Q: What does PBEsol give for Ge_O in rock-salt barium oxide (1/27 substitution)?
A: The energy of substitution is 7.70 eV.

Task: estimate the HSE06 result for the (110) surface of Mn₂CoAl (P4mm) (slab thickness = 8.0 Å).
Answer: E_vac − EF 4.40 eV

Q: What does PBEsol give for Mn_Mg (site 1 of 2) in Mg₃Pt₁₂Ge (P4/mmm) (1/6 substitution)?
A: The energy of substitution is 0.96 eV.

Task: estimate the HSE06 result for Ca₃Pd₂In₃Ge (P6̄2m).
Answer: calculated bandgap energy 0.00 eV

Task: estimate the r2SCAN result for V₄Ni₂P₃ (Amm2).
Answer: minimum optical phonon frequency ω_min at the Γ point (imaginary modes negative) 141.2 cm^-1

Task: estimate the r2SCAN result for Hᵢ[0] in Mg₁₅Sc (P6̄m2) (supercell size: 48 atoms).
Answer: maximum change in position of a host atom 0.090 Å

Task: estimate the PET-MAD-S 1.6 (machine-learned potential) result for ZrRhCuSi₂ (I4̄m2).
Answer: C44 81.13 GPa, Poisson's ratio νH in the Hill approximation 0.326, speed of sound (longitudinal, polycrystalline) 6.084 km/s, aggregate shear-wave velocity VS 3.094 km/s and Debye temperature derived from elastic moduli 421.5 K

Task: estimate the HSE06 result for a (010) film of Sc6SiSe5 (about 12 Å thick ({110} on the underlying cubic axes)).
Answer: average DOS within approximately ±0.2 eV of the Fermi level 0.451 states/eV per atom

Q: What does HSE12 give for the (101) surface of Ti₅WRu₄ (P4/mmm) (slab thickness = 9.0 Å)?
A: The calculated bandgap energy is 0.00 eV.

Task: estimate the HSE06 result for the (001) surface of HfNb₂Sb (Cmcm) (slab thickness = 7.1 Å).
Answer: average DOS within approximately ±0.2 eV of the Fermi level 0.635 states/eV per atom

Q: What does HSE06 give for the (112̄0) surface of PtPdNi₂ (R3̄m) (slab thickness = 5.3 Å)?
A: The net magnetic moment μ is 0.72 μB per atom.

Task: estimate the SevenNet-0 (machine-learned potential) result for Ag₃Al₅ (P3m1).
Answer: bulk elastic modulus 86 GPa

Q: What does r2SCAN give for the (100) surface of RuNiCuAl2 (I4mm) (7.4 Å film)?
A: The ⟨dNN⟩ is 2.454 Å, the distance between the top and bottom atomic planes of the slab is 5.870 Å and the shortest interatomic distance is 2.382 Å.

Task: estimate the r2SCAN result for the (010) surface of YTaN₂O (Pmc2₁) (slab thickness = 12.2 Å).
Answer: surface energy 0.96 J/m2

Task: estimate the PBEsol result for Cs₂NiBrCl₅ (I4mm).
Answer: bulk elastic modulus 12 GPa

Task: estimate the r2SCAN+SOC result for LaYPt₂ (Amm2).
Answer: average DOS within approximately ±0.2 eV of the Fermi level 0.644 states/eV per atom and average electron speed at the Fermi level 4.598 10⁵ m/s